MgScAu2 [Fm-3m], neutral V_Mg defect, 64-atom cell, from the pure elements / PET-OMat-S (machine-learned potential) / formation enthalpy 1.96 eV
Sr2Ag4In3Al [P-4m2], neutral Sr vacancy, 30-atom cell, from the pure elements / HSE06 hybrid DFT (remark: doubtful: it includes the strain energy of another functional's geometry) / formation enthalpy 2.80 eV
Ba2AuSb [P4/mmm], neutral Au vacancy, 32-atom cell, from the pure elements / r2SCAN meta-GGA / formation enthalpy 0.71 eV
RbBiF6 [R-3], neutral V_F defect, 24-atom cell, from the pure elements / HSE06 hybrid DFT / formation enthalpy 2.41 eV
In7GaAs5Sb3 [R3m], neutral Ga_In defect (site 1 of 7), 48-atom cell, from the pure elements / DFT (PBEsol) (remark: doubtful: it relaxed to a cell whose proportions differ from the given one's by over 8%) / formation enthalpy 0.02 eV
InNH5OF4 [P-1], neutral V_H defect (site 2 of 5), 24-atom cell, from the pure elements / PBEsol+D3(BJ) (remark: doubtful: it includes the strain energy of another functional's geometry) / formation enthalpy 3.81 eV
Y3PdNiCuAl3 [P3], neutral V_Y defect, 27-atom cell, from the pure elements / vdW-DF-cx (remark: doubtful: it includes the strain energy of another functional's geometry) / formation enthalpy 3.73 eV
Ti5NbC3N3 [P3m1], neutral V_Ti defect (site 4 of 5), 48-atom cell, from the pure elements / r2SCAN meta-GGA / formation enthalpy 5.34 eV
HfWCr4 [F-43m], neutral V_Cr defect, 24-atom cell, from the pure elements / r2SCAN meta-GGA / formation enthalpy 2.61 eV
Sr2Zn3Ga4Ge [P-4m2], neutral Ge_Zn defect (4-fold site), 30-atom cell, from the pure elements / DFT (PBEsol) / formation enthalpy -0.11 eV
TiTa2NbC4 [P4/mmm], neutral Nb_Ta defect, 32-atom cell, from the pure elements / r²SCAN+SOC / formation enthalpy 0.14 eV
LaNiGe [P6_3/mmc], neutral V_Ni defect, 24-atom cell, from the pure elements / r2SCAN meta-GGA / formation enthalpy 0.80 eV
HfZr2Zn3 [P4/mmm], neutral Zr-on-Hf antisite, 24-atom cell, from the pure elements / r2SCAN meta-GGA / formation enthalpy -0.17 eV
orthorhombic Sr2Si, neutral V_Sr defect (3-fold site), 24-atom cell, Sr-rich / rev-vdW-DF2 / formation enthalpy 2.41 eV
TiNi5Si [P4/mmm], neutral Si_Ti defect, 28-atom cell, from the pure elements / PET-OMat-S (machine-learned potential) / formation enthalpy 0.33 eV
Ta2Nb6AsP7 [Pm], neutral P vacancy (site 2 of 7), 32-atom cell, from the pure elements / OFR2 (remark: doubtful: it includes the strain energy of another functional's geometry) / formation enthalpy 4.35 eV
Pt3Ag5 [P4/mmm], neutral V_Pt defect (next to 4 Ag and 8 Pt), 32-atom cell, Pt-rich / r²SCAN+D3(BJ)-ATM (remark: doubtful) / formation enthalpy 0.92 eV
MgRh2Zn [P4/mmm], neutral Rh_Mg defect, 32-atom cell, from the pure elements / optPBE-vdW (remark: doubtful: it includes the strain energy of another functional's geometry) / formation enthalpy 1.64 eV
HfSiC2 [Pmc2_1], neutral V_Si defect, 32-atom cell, from the pure elements / HSE06 hybrid DFT / formation enthalpy 4.97 eV
Mn6N [C2/m], neutral N interstitial, 28-atom cell, Mn-rich / DFT (PBEsol) / formation enthalpy 0.67 eV
CrAg3S4 [I-42m], neutral V_Ag defect (site 1 of 2), 32-atom cell, from the pure elements / MACE-MPA-0 (machine-learned potential) / formation enthalpy 0.43 eV
NbMoS2Se2 [P-6m2], neutral Mo vacancy, 24-atom cell, from the pure elements / rev-vdW-DF2 / formation enthalpy 4.97 eV
Y6Ge2SbSe3 [P-1], neutral Sb-on-Se antisite (site 1 of 2), 36-atom cell, from the pure elements / rMS-RPBEl (remark: doubtful: it includes the strain energy of another functional's geometry) / formation enthalpy 1.62 eV
LaAgGa6 [P4/mmm], neutral V_La defect, 32-atom cell, from the pure elements / DFT (PBEsol) / formation enthalpy 3.77 eV